Simulation summary

At the DFT (r2SCAN) level, an O atom (bonded to 3 In and 1 Ga; 3.41 Å from the defect) at an O vacancy holding one H (charge +1; as H on metal; the missing O was bonded to 3 In and 1 Ga; nearest metals Ga at 2.0 Å, In at 2.1 Å, In at 2.2 Å, In at 2.4 Å and In at 3.6 Å) in amorphous In-Ga-O with In:Ga = 3:1 (remark: not checked against measurements; a learned potential made the glass; without the cell's charged background, about 0.2 eV higher per unit of positive charge; with the core hole its sign may differ) shows an initial-state ΔBE(O 1s) vs. the O mean in the defect-free film of 0.40 eV and an initial-state O 1s core-level binding energy shift relative to the same atom in the defect-free structure of 0.03 eV.

According to transition-state theory on r2SCAN+rVV10, the reaction Ta-N + H2 → Ta-H + H-N of one molecule with one Ta-N bond in non-crystalline Ta3N5 (at one 2.2 Å bond picked for a low transition state and for a low product, with the attacked Ta bonded to 6 N, and the leaving N to 3 Ta at angles of 94° and 172° to the bond) (remark: not checked against measurements; a learned potential made the glass; may be several orders of magnitude too high; the search is unsure in glasses with a metal; the attacked bond doesn't fully break; no tunnelling or back reaction) has a decadic logarithm of the rate coefficient in s⁻¹ for a molecule in the site neighbouring the bond at 25 °C of 9.0 and a decadic logarithm of the rate in s⁻¹, normalised per bond, with the dissolved molecules in equilibrium with 1 bar of gas at 25 °C of -6.5.

At the DD-r2SCAN level, Bi on the Al site in sapphire (Al2O3) (net spin 1 μB at charge +1 and 0 μB at charge 0) (remark: such values missed their lab check) shows a spectral width of the emission at T = 0 K (e⁻ capture, initial q = +1) of 0.68 eV and a FWHM at 0 K of the luminescence from hole capture by a centre of charge 0 of 0.63 eV.

At the r2SCAN+rVV10//rev-vdW-DF2 level, the reaction ScCp2Cl(g) + SiH3CH3(g) → ScSi(s) + 29/14 CpH(g) + 9/14 CH4(g) + HCl(g) (remark: this method missed its lab check, putting depositions too far uphill) shows a ΔE_el for the reaction of 2.94 eV, a Gibbs reaction energy at 200 °C, all gases at 1 bar each of 1.92 eV, a Gibbs reaction energy at 300 °C, all gases at 1 bar each of 1.70 eV and a Gibbs reaction energy at 400 °C, all gases at 1 bar each of 1.49 eV.

At the ωB97X-D3(BJ) level, the gas-phase protolysis Pt(CH2CHCH2)2 + HI → Pt(CH2CHCH2)I + CH3CHCH2 shows a Pt-I distance (new bond, first product) of 2.51 angstrom, a Pt–I Mayer bond order in the first product (new bond) of 1.02, a first product's Hirshfeld charge on platinum of 0.20 e, a d(H–C) of the new bond in the second product of 1.10 angstrom and a second-product Mayer bond order for the newly created H–C bond of 0.96.

According to HSE06 on r2SCAN geometries, an O atom (bonded to 1 In, 1 Ga and 1 Zn; 3.28 Å from the defect) at an O vacancy (charge +2; the missing O was bonded to 2 Ga and 2 Zn; nearest metals Ga at 1.7 Å, Zn at 2.1 Å, Ga at 2.5 Å, Zn at 2.7 Å and Ga at 3.1 Å) in low-density amorphous InGaZnO4 (4.75 g/cm³) (remark: such values missed their lab check; a learned potential made the glass; includes a lasting rearrangement of the glass) has a ¹⁷O quadrupolar coupling constant C_Q of 4.85 MHz.

According to r2SCAN molecular dynamics, the recoil ejection of Al(NH2) from the surface of AlN(0001) with 0.75 ML NH2 and 0.25 ML NH3 on top Al sites (kick along the outward normal to the group Al(NH2) as a whole, which has 3 Al-N bonds to the surface and whose Al lies 2.42 Å below the highest atom, 1.00 nm² cell at 0 K, one trajectory after a recoil of 13.92 eV, the departing fragment being the kicked atoms with any ligands that hung on them, less any that have broken away) (remark: may be off, as the trajectory didn't conserve energy well) has a total on-site magnetic moment of the departing fragment's atoms at 6.83 fs of 0.00 μB, a total on-site magnetic moment of the departing fragment's atoms at 13.69 fs of 0.00 μB, a total on-site magnetic moment of the departing fragment's atoms at 22.43 fs of 0.00 μB, a total on-site magnetic moment of the departing fragment's atoms at 34.38 fs of 0.00 μB, a total on-site magnetic moment of the departing fragment's atoms at 50.88 fs of 0.30 μB and a total on-site magnetic moment of the departing fragment's atoms at 73.38 fs of 0.28 μB.

At the hybrid DFT (HSE06) level, F on O's site next to N on O's site in MgO in Fm-3m (charge +1, spin 1/2, about C2 symmetry, nucleus: O with 6 Mg at 2.09 to 2.11 Å, 3.02 Å from the atom with the most spin, mean of 2 alike) shows a ¹⁷O hyperfine coupling (A_xx + A_yy + A_zz)/3 of -0.72 MHz, an anisotropic ¹⁷O hyperfine coupling constant b (A∥ = a + 2b) of -1.50 MHz, a site spin magnetisation (Voronoi-cell integration) of 0.006 electrons and a N_p↑ − N_p↓ in the atom's PAW sphere of 0.006 electrons.

At the ωB97M-V//ωB97X-D3(BJ) level, the gas-phase proton-transfer reaction GeClI3 + HI → GeI4 + HCl (remark: this method missed its lab check on activation energies) shows a singlet TS enthalpy relative to isolated reactants (T = 298 K) of 145.9 kJ/mol.

At the PBEsol ΔSCF on HSE06 geometries level, a Si atom (bonded to 1 H at 1.44 Å and 3 O at 1.58 to 1.63 Å; bonded to the added H; 1.9 Å into the amorphous SiO2 from the interface) at an N vacancy with added 2 H (charge +1; 0.3 Å into the amorphous SiO2 from the interface) in a stack of SiO2/GaN(1-100) interface (remark: atoms' shifts narrowly missed their lab check; one small model of the interface; atoms move off their sites; a lower structure may be missing; the frozen core made Si's shifts 12% too large in test molecules) shows a Si 2p core-level shift with respect to the mean binding energy in the interior of a-SiO2 without the defect of -0.26 eV, an initial-state component of the Si 2p binding-energy shift, referenced to the average peak position inside the pristine a-SiO2 of 0.21 eV and a total minus initial-state Si 2p BE shift, both measured from the mean line inside the amorphous SiO2 with the defect absent of -0.47 eV.

According to HISS + one-dimensional multiphonon theory with HSE06 coupling, vanadium substituting for Si next to a Si monovacancy in 4H-carborundum in P63mc (on the hexagonal site of Si and the quasi-cubic site of Si, net spin 0 μB at charge +1 and 1 μB at charge 0, in a metastable form at charge +1) (remark: the same atoms are lower as another defect; the spin is unsure; may be a broken-symmetry spin state; a lower electronic state was found; such values missed their lab check badly, and real capture can be far faster) has a direct nonradiative multiphonon hole capture cross section at T = 300 K, initial charge state 0 of 1.5e-15 cm².

According to HISS, In on Si's site with added H near the interface of pseudomorphic Si0.75Ge0.25 on Si(001) (3.4 Å into the Si0.75Ge0.25 from interface 1) (remark: one site in one model; one charge is only metastable; the passivant doesn't stay bonded at the defect; the same calculation in HSE06 missed its lab check) has an E_t − E_v (0/-2), Si0.75Ge0.25 of 1.49 eV.

At the DD-r2SCAN level, the Ni interstitial (Ni_i) in baddeleyite-type hafnium(IV) oxide (net spin 0 μB at charge 0 and 1 μB at charge -1) (remark: one charge is never the lowest (negative U)) shows an offset ΔQ of the potential energy curve minima for charge states 0 and -1 of 2.60 amu^½ Å and a maximum displacement of any atom between the q = 0 and q = -1 geometries of 0.19 angstrom.

According to RPBE, an adsorbed Pt monomer on Mo(110) stretched biaxially by 3% (remark: the same calculation in r2SCAN+rVV10 missed its lab check on metal adatoms) has a ΔE_ads from the free atom (negative = exothermic) of -5.745 eV.

At the DFT (r2SCAN) level, an O atom (bonded to 4 In; 3.11 Å from the defect) at interstitial H (charge -1; as a hydroxyl; nearest metals Ga at 2.4 Å, In at 2.5 Å, In at 2.6 Å, Ga at 2.9 Å and In at 3.1 Å) in amorphous In-Ga-Zn oxide (In:Ga:Zn = 3:1:1) (remark: such values missed their lab check; a learned potential made the glass; it may ionize in a larger cell; metals trap two of the electrons, and in HSE06 such forms are almost never as stable as charge +1; includes a lasting rearrangement of the glass; the sign means little, as η is near 1) shows a ¹⁷O quadrupolar coupling constant C_Q of -2.38 MHz and an electric field gradient asymmetry parameter of 0.92.

According to transition-state theory on r2SCAN+rVV10, the reaction O-WF5* + AcOH → O-WF4(OAc)* + HF (co-reactant's ligand exchange; following O-H* + WF6 → O-WF5* + HF; the grafted W is bonded to one O of the surface) on α-cristobalite SiO2(101) with a single-silanol density of 4.9 nm⁻² (1.63 nm² cell) (remark: this method missed its lab check on barriers; a lower path may exist; the products lie above the transition state) has a lg(k/s⁻¹) for passage over the barrier from the adsorbed state at 400 °C of 4.0.

At the r2SCAN+rVV10 level, a surface Ni atom (bonded to H and 4 Si, and to B of the adsorbate; 0.2 Å above the adsorbate-free surface's top heavy atom) beside intact adsorbed BH3 on bare NiSi(010), in the setting Pnma, whose b is the shortest axis (coverage 0.89 per nm²) (remark: the thin slab distorts; the surface is metastable, as it has a lower form) shows a bond length d(Ni-H) of 1.75 angstrom, a shortest Ni-Si bond distance of 2.23 angstrom, a max. Ni-Si bond distance of 2.35 angstrom and a r(Ni_surf–B_ads) of 2.12 angstrom.

At the HSE06 on r2SCAN geometries level, Si3Ge (P-4m2) with P on 1.04% of the Si sites (3.8×10²⁰ cm⁻³) (ordered alloy, periodic array of neutral dopants, site beside 4 Si, at the undoped r2SCAN lattice, site symmetry -42m, no spin-orbit coupling) (remark: not checked against measurements) shows a calculated band gap E_g of the undoped host of 0.905 eV.

According to r2SCAN on HSE06 geometries, Mo substituting for In next to an O self-interstitial (Mo_In–O_i) in bixbyite diindium trioxide in Ia-3 (charge 0, spin 1/2, on the In site with 6 O at a mean 2.19 Å, about C1 symmetry, nucleus: In with 6 O at 2.12 to 2.22 Å, 3.32 Å from the atom with the most spin) (remark: the sign means little, as η is near 1) has an indium-115 quadrupole coupling constant eQV_zz/h of -121 MHz.

At the hybrid DFT (HSE06) level, Ir substituting for Zn (IrZn) in B4 zinc monoxide (charge +2, spin 1/2, about Cs symmetry, nucleus: O with 4 Zn at 1.94 to 1.98 Å, 5.05 Å from the atom with the most spin, mean of 2 alike) (remark: sensitive to the k-mesh; rough, as it's sensitive to the k-mesh) shows a ¹⁷O hyperfine coupling (A_xx + A_yy + A_zz)/3 of -2.72 MHz and an anisotropic ¹⁷O hyperfine coupling constant b (A∥ = a + 2b) of -0.88 MHz.

According to binary-encounter-Bethe (BEB) theory on Hartree-Fock orbitals with an ωB97M-V threshold, gaseous AsMe2(tBu) (name: (tert-butyl)dimethylarsine) (remark: not checked against measurements) has a σ_ion (total, electron impact, 70 eV) of 20.5 Å², a σ_ion (total, electron impact, 100 eV) of 19.8 Å², a σ_ion (total, electron impact, 200 eV) of 15.4 Å², a σ_ion (total, electron impact, 500 eV) of 8.85 Å² and a σ_ion (total, electron impact, 1000 eV) of 5.33 Å².

At the r2SCAN on r2SCAN+rVV10 geometries level, Si in place of Hf at the 180° domain wall on (010) in polar orthorhombic (Pca21) HfO2 (with the tetragonal pattern kept and the polar layers in register, at +1% biaxial strain across the polar axis, charge 0, defect at (0, 0, 0) of the non-polar parent's cell, one defect per 53 Å² of wall, wall moving with oxygen staying in its cation tetrahedron) (remark: not checked against measurements) shows a pristine-wall migration barrier for the same area of wall of 0.330 eV.

At the DFT (r2SCAN) level, an O atom (bonded to 1 Ga and 2 Zn; 3.10 Å from the defect) at an O vacancy (charge 0; the missing O was bonded to 1 In, 1 Ga and 2 Zn; nearest metals Ga at 1.6 Å, Zn at 1.7 Å, In at 2.1 Å, Zn at 2.6 Å and Ga at 3.3 Å) in amorphous oxide with a metal composition of In:Ga:Zn = 1:1:4 (remark: not checked against measurements; a learned potential made the glass; with the core hole its sign may differ) shows an initial-state ΔBE(O 1s) vs. the O mean in the defect-free film of -0.10 eV and an initial-state O 1s core-level binding energy shift relative to the same atom in the defect-free structure of -0.16 eV.

At the PBEsol on rescaled r2SCAN geometries level, (100) cleavage with Mo replacing Ti atoms at the fracture plane in titanium(III) nitride in Fm-3m (2.79 Mo per nm² or 1 per 4 primitive cells of the plane, neutral cell, cut between atomic planes 2.12 Å apart, with Ti and N outermost on both sides) (remark: not checked against measurements) shows a change in relaxed ideal work of fracture per Mo atom (energy at the new surface minus that in the bulk, negative if embrittling) of -0.06 eV, a relative change in relaxed cleavage energy compared with the pristine crystal of -0.9 % and a Griffith work of fracture after relaxation (both fracture surfaces together) of 2.95 J/m^2.

At the DFT (r2SCAN) level, a Ga atom (bonded to 4 O; 3.00 Å from the defect) at interstitial H (charge +1; as a hydroxyl; nearest metals Zn at 2.2 Å, Ga at 2.5 Å, Zn at 2.5 Å, Zn at 2.9 Å and Ga at 3.0 Å) in amorphous Ga-Zn-O with Ga:Zn = 1:2 (remark: such values missed their lab check; a learned potential made the glass) shows a gallium-71 quadrupolar coupling C_Q of -12.1 MHz and an electric field gradient asymmetry parameter of 0.62.

At the harmonic transition-state theory on r2SCAN+rVV10//rev-vdW-DF2 level, the reaction Zr(CH3)2(Cp)* → Zr(CH3)(Cp)* + CH3* on Si-terminated ZrSi2(021) (axes c < a < b) (remark: the same calculation in rev-vdW-DF2 missed its lab check on barriers) shows a log10 of the rate constant of the forward reaction in s⁻¹ at 200 °C of 9.0, a log10 of the rate constant of the forward reaction in s⁻¹ at 300 °C of 9.4, a log10 of the rate constant of the forward reaction in s⁻¹ at 400 °C of 9.8 and a log10(k_rev/s⁻¹) at 300 °C, per site at unit coverages of 0.2.

According to r2SCAN+rVV10, the reaction H2O → OH* + H* (dissociative adsorption) on bare Si(100) surface, p(2×2) buckled-dimer reconstruction (1.18 nm² cell) (remark: its k-points omit Γ, so the gap may be too wide) has a calculated gap between the highest occupied and lowest unoccupied levels of the unreacted thin slab (surface states included) of 0.44 eV and a calculated HOMO–LUMO gap of the thin slab at the TS (including surface states) of 0.49 eV.

At the hybrid DFT (HSE06) level, Mg substituting for Cd (MgCd) in cubic cadmium(II) telluride (with the pure elements as reservoirs) (remark: not checked against measurements) shows a formation energy (E_F = E_g/2) of -0.90 eV, a most stable charge state with the Fermi level at midgap of 0.00 e and a formation energy in the 0 charge state with the Fermi level at the valence band maximum of -0.90 eV.

According to optB88-vdW//rev-vdW-DF2, Ti(CH3)Cl3* dissociation to Ti(CH2)Cl3* and H* on C54-phase TiSi2(131) with mixed Si/Ti termination (indexed with a < b < c) (remark: this method puts whole depositions too far uphill) has a ΔE_rxn (species adsorbed separately) of -0.21 eV.

At the r2SCAN+rVV10//rev-vdW-DF2 level, CH3 adsorbed on Ru(0001) precovered with 1.3 dmbd per nm² (1.59 nm² cell, dmbd: 2,3-dimethylbutadiene) (remark: the same calculation in rev-vdW-DF2 missed its lab check on clean surfaces; the clean surface's cell may differ in width) shows a coverage-induced change in adsorption energy from the clean surface (positive if weaker) of 0.16 eV.

According to PBEsol ΔSCF on r2SCAN+rVV10 geometries, a C atom (in C2H4; bonded to 2 H and C, and to Ir of the surface; one of 2 alike) of the adsorbed product of the step Et* → CH2=CH2* + H* (earlier: Et is adsorbed alone) on adsorbate-free Ir (111) facet (coverage 0.98 per nm²) (remark: the product may have lower forms) has a C 1s core-level binding energy (CLBE, Fermi-level reference, aligned to one measured peak) of 283.12 eV.

At the r2SCAN+rVV10 level, Y-doped wurtzite AlN with Y on 33.3% of cation sites ((0001) film at +2% biaxial strain, one quasi-random Al32Y16N48 cell, uniform polarization reversal through the layered hexagonal structure) shows a transition-state cell volume normalized per cation site of 23.91 Å³, a (c/a)_TS of 1.389 and a calculated energy gap (at the transition state) of 1.9 eV.